Calculated properties

monoclinic Ba3Rh [C2/m, monoclinic] was studied in r²SCAN+rVV10, where its density equals 4.49 g/cm³. Within DFT (r2SCAN), tetragonal Hf2CoNi9 [P4/mmm, tetragonal] is found to have a density of 10.9 g/cm³.